First-principles data

- LuLaPt2Bi2 (space group R3m): SevenNet-l3i5 (machine-learned potential) elastic stiffness c44 25.90 GPa